{"compound": "clean Rh(111)", "system": "surface Rh atom (bonded to 9 Rh, and to In of the adsorbate; 0.1 Å below the adsorbate-free surface's top heavy atom; one of 3 alike) beside intact adsorbed InCl3, coverage 1.01 per nm²", "method": "PBEsol ΔSCF on r²SCAN+rVV10 geometries", "remark": "its lab check passed, but had no case like this; at best metastable, as a reacted form is lower", "EB(Rh 3d5/2) (EF = 0, calibrated to one experimental line) [eV]": 306.73, "Rh 3d5/2 CLS relative to the substrate component [eV]": -0.48}
{"compound": "amorphous SiO2 with 4.1 OH per nm²", "system": "band of the bend of CH bonded to two C and Hf (mixed with the C-C stretch of CH bonded to two C and Hf; the highest in wavenumber of 6 such; 2 modes per cell) at the reacting site after the step O-H* + (O)2Hf(C5H5)(NMe2)* → (O)3Hf(C5H5)* + HNMe2 (earlier: HfCp(NMe2)3 binds at O-H and loses NMe2 as HNMe2, then the grafted group loses NMe2 as HNMe2 to another O-H), 1.5 nm² cell", "method": "DFT-PBEsol", "remark": "not checked against measurements; one small patch, and a learned potential made the glass; the product may have lower forms; rough, from few k-points", "IR band intensity per simulation cell (sum over both field directions parallel to the surface) [km/mol]": 6.3}
{"compound": "amorphous InGaZnO_x (In/Ga/Zn molar ratio 2/1/2)", "system": "H atom (neighbours Zn at 1.65 Å (which has 3 O), Ga at 2.03 Å (4 O), Zn at 2.05 Å (4 O); nearest O at 2.44 and 2.71 Å) at interstitial H (charge -1; as H on metal; nearest metals Zn at 1.7 Å, Ga at 2.0 Å, Zn at 2.0 Å, Ga at 3.1 Å and Zn at 3.2 Å)", "method": "HSE06 on r²SCAN geometries", "remark": "such values missed their lab check, which had only other elements; a learned potential made the glass; usually not the lowest form at this charge", "quadrupolar coupling C_Q(²H) [MHz]": 0.055, "asymmetry ηQ of the quadrupole coupling tensor": 0.33}
{"compound": "monoclinic HfO2", "space_group": "P21/c", "system": "F on O's site next to In on Hf's site, on the O site with 3 Hf neighbours at a mean 2.08 Å, net spin 1 μB at charge -1 and 0 μB at charge -2", "method": "DD-r²SCAN", "remark": "one charge is never the lowest (negative U); it has rearranged away from the named sites; from an extrapolated curve; such values missed their lab check", "energy released on relaxing charge state -2 from the equilibrium geometry of charge state -1 to its own [eV]": 1.77}
{"compound": "diffusion of H along the fcc Ir Σ5 (310)[001] symmetric tilt GB", "method": "RPBE", "remark": "the same calculation in r2SCAN missed its lab check", "segregation energy, E_seg, with respect to the most stable bulk site in Ir (negative for attraction) [eV]": -0.73}
{"compound": "CH3C(CH2)N* on CoSi2(111) (Si-terminated) with 5.4 N per nm² pre-adsorbed", "system": "1.12 nm² cell", "method": "rev-vdW-DF2", "remark": "the surface itself rearranges; the layer has a lower arrangement that the search missed; may include a further rebuilding of the surface; the layer is metastable", "Bader charge on the adsorbate (net) [e]": -1.35, "highest harmonic wavenumber of the adsorbate [cm^-1]": 3040}
{"compound": "N2H4 adsorption on the pristine TiN(111) slab with Ti termination", "system": "coverage 1.08 per nm², intact", "method": "r²SCAN+rVV10", "remark": "this method missed its lab check; the slab's magnetism is unchecked; the slab's magnetism is probably much exaggerated; at best metastable, as a reacted form is lower in r2SCAN+rVV10", "electronic adsorption energy ΔE_ads, exothermic negative [eV]": -1.83}
{"compound": "rutile (titania)", "system": "substitutional Ni impurity at the Ti site, charge +2, spin 1, about Cs symmetry, nucleus: O with 1 Ni at 1.87 Å and 2 Ti at 1.93 to 2.10 Å, 2.6 Å from the atom with the most spin", "method": "DFT-HSE06", "remark": "a lower, rearranged state exists; the ground state is unsure", "smallest-magnitude principal value of the ¹⁷O hyperfine tensor [MHz]": -0.24, "intermediate-magnitude principal value of the ¹⁷O hyperfine tensor [MHz]": -6.39, "largest-magnitude principal value of the ¹⁷O hyperfine tensor [MHz]": -12.0, "core-polarization contribution to the ¹⁷O isotropic hyperfine coupling constant [MHz]": 4.38}
{"compound": "gallium(III) nitride", "system": "substitutional S impurity at the N site neighboring a substitutional Sc impurity at the Ga site, charge +1, atom: S with 3 Ga at 2.25 to 2.26 Å and 1 Sc at 2.48 Å, part of the defect", "method": "HSE06 ΔSCF on r²SCAN geometries", "remark": "such values missed their lab check, which had only other elements", "S 2p BE shift referenced to the sulfur-on-nitrogen defect with charge +1 [eV]": -0.24}
{"compound": "interstitial O near the interface of non-crystalline Al2O3 on β-Ga2O3(-201)", "system": "0.7 Å into the β-Ga2O3 from interface 1, bonded to 3 Ga at charge +1, bonded to 3 Ga at charge -2", "method": "DFT-HSE06", "remark": "one site in one model; a metastable level; the defect moves or rebonds away from this site; its depth differs with its charge; this method missed its lab check", "(0/-1) charge transition level above the VBM of β-Ga2O3 [eV]": 3.88, "transition level below conduction band of β-Ga2O3 (0/-1) [eV]": 0.31, "(0/-1) charge transition level above the a-Al2O3 VBM [eV]": 3.19, "(0/-1) charge transition level below the CBM of amorphous Al2O3 [eV]": 2.25}
{"compound": "extra Be atom in porous OSG (SiCOH) with CH3:Si = 2:3", "system": "charge +1, Fermi level at mid-gap, mean over cells' lowest sites", "method": "DD-PBE0 on r²SCAN geometries", "remark": "not checked against measurements; the glass is a bond-switching model", "dissolution energy with respect to a free Be atom [eV]": -2.34}
{"compound": "initially bare cubic TaN(100), then modified (added Cl: 1.3 per nm²)", "system": "recoil ejection of Cl from the surface, kick along the outward normal to the Cl atom, which has 1 Cl-Ta bond to the surface and is outermost, 0.77 nm² cell at 0 K, one trajectory after a recoil of 4.672 eV", "method": "r²SCAN molecular dynamics", "remark": "the fragment may still share charge with the slab where its flight was stopped", "peak pull-back force F_max(Cl) [eV/Å]": 2.00, "outward normal displacement of Cl at peak force [angstrom]": 0.60, "θ_exit (from the surface normal, as the Cl comes clear) [degrees]": 0, "tangential kinetic energy of the chlorine atom as it breaks free of the surface [eV]": 0.00, "slab kinetic energy as the Cl atom clears the surface [eV]": 0.09, "maximum substrate atom displacement at the moment of Cl escape [angstrom]": 0.11}